Simulation summary

Formula & Symmetry & System & Theory & Result & observed \\
\hline
CsCl-type PtSc & - & - & revTPSS & computed energy gap 0.00 eV & band gap 0 eV (CsCl type, a metal, no gap) \\
MnSSe4Zn4(152) surface & Imm2 & - & DFT (r2SCAN) & surface energy σ 0.47 J/m^2 & - \\
Cd2Mg2Se3Te & C2 & - & DFT (r2SCAN) & net magnetic moment μ 0.00 Bohr magnetons per atom & - \\
Hf2NiP (hafnium nickel phosphide) & P21/m & (111) surface, non-spin-polarized & DFT (r2SCAN) & E_vac − EF 3.90 eV & - \\
wurtzite AsGa & P63mc & - & the relaxation of a second structure type (r2SCAN+rVV10) & DFT-calculated bandgap Eg of the NaCl-type polymorph 0.00 eV & - \\
CoSn intermetallic & P213 & - & DFT-PBEsol & net magnetic moment μ 0.00 Bohr magnetons per atom & - \\
ZnMnCr4S8 & F-43m & - & DFT (r2SCAN) & maximum local moment m_max 4.07 μB; magnetization 0.32 T; min(E_non-FM) − EFM -2.8 meV per magnetic atom & - \\
Na4RhO4 (sodium rhodium oxide) & I4/m & - & DFT (r2SCAN) & net magnetic moment μ 0.00 Bohr magnetons per atom & - \\
low-pressure BMg3N3 & - & - & DFT (r2SCAN) & mass per unit volume 2.39 g/cc; cohesive energy (E_coh) 4.63 eV per atom & density 2.39 g/cm³ (hexagonal, Mg3BN3(I), low-pressure phase) \\
Sr2NiNbO6 & Fm-3m & - & DFT (r2SCAN) & modulus of rigidity (G) 63 GPa; Young's modulus 168 GPa & - \\
Y3ThFe8 intermetallic & R3m & - & r2SCAN with spin-orbit coupling, self-consistent & K (self-consistent r2SCAN+SOC) -2.18 MJ/m³; MAE per magnetic atom (r2SCAN, self-consistent) -0.304 meV & - \\
O5SiZn2 & Imm2 & - & r2SCAN+rVV10 & E_form -1.89 eV per atom & - \\